single Cu atom on freestanding pristine monolayer GaSe
functional: HSE06+rVV10 on r2SCAN+rVV10 geometries
remark: not checked against measurements; a trap on the path costs more to leave
energy barrier for passing through the monolayer from the landing site: 0.46 eV

free-standing monolayer 1H-WS2 with a vacancy of one W and three of its S neighbours (cut from the upper face), in a periodic sheet of 77 atoms
functional: r2SCAN+rVV10
highest filled level relative to the vacuum (upper face): -5.67 eV
lowest empty level relative to the vacuum (upper face): -4.69 eV